Ga₂NP (space group P6̄m2, hexagonal)
functional: optB88-vdW
calculated band-gap energy: 0.0 eV

K₂BiCPO₇ (space group P2₁/m, monoclinic), +4.5% uniaxial deformation along [100]
functional: HSE06@PBE
calculated minimum direct band gap: 5.447 eV

CoAgCu₂ (space group Pmm2, orthorhombic)
functional: DFT (r2SCAN)
density of states within about 0.2 eV of the Fermi energy: 0.863 states/eV per atom
Fermi velocity averaged over the Fermi surface: 2.940 10⁵ m/s
spin polarisation of the electronic states near the Fermi level: -65.47 %
maximum spin magnetic moment on a single atom: 1.804 Bohr magnetons

Y₂Ni₃SbCl (space group R3m, rhombohedral)
functional: DFT (PBEsol)
atomic volume: 18 Å³/atom

Al₂PSb (space group P4̄m2, tetragonal)
functional: rev-vdW-DF2
atomic volume: 25 Å³/atom

HfTi₂NbN₄ (space group Pmm2, orthorhombic), external pressure of 4.5 GPa
functional: DFT (PBEsol)
atomic volume: 10 Å³/atom

Ta2Nb2AsBi3 (space group C2)
functional: DFT (r2SCAN)
density of states within about 0.2 eV of the Fermi energy: 0.257 states/eV per atom

In₂Hf₂O₇ (space group C2/m, monoclinic)
functional: DFT (PBEsol)
electron band mass: 0.46 mₑ

ScInO₃ (space group P6₃/mmc, hexagonal)
functional: DFT (PBE)
remark: doubtful
hole effective mass (harmonic mean over directions): 0.671 mₑ

ReMoO₆ (space group P42₁2, tetragonal), -3% isotropic strain within the (100) plane
functional: DFT (PBEsol)
atomic volume: 13 Å³/atom

MnZnSb₂O₇ (space group C2, monoclinic), -0.8% uniaxial deformation along [010]
functional: DFT (PBE)
atomic volume: 15 Å³/atom

Ta4Co7Cu (space group C2/m)
functional: MACE-MPA-0 (machine-learned potential)
remark: without LO-TO splitting
maximum zone-center phonon frequency (no LO-TO splitting): 356 cm^-1

GaAl₂As₃ (space group P3m1, trigonal)
functional: GW (G0W0 from PBE)
calculated minimum direct band gap: 1.947 eV

ZrTi₃Si₃Ge (space group Pm, monoclinic), +1.2% isotropic strain within the (001) plane
functional: PET-OMat-S (machine-learned potential)
E_strain: 3.555 meV/atom
avg. in-plane stress (+ = tension): 2.908 GPa

ZrCrN₂ (space group P4/mmm, tetragonal), +1.5% isotropic strain within the (001) plane
functional: DFT (PBE)
magnetic moment: 0.8 μB/atom

W₂CoNi (space group Pmmm, orthorhombic), +0.75% isotropic strain within the (001) plane
functional: DFT (PBE)
atomic volume: 13 Å³/atom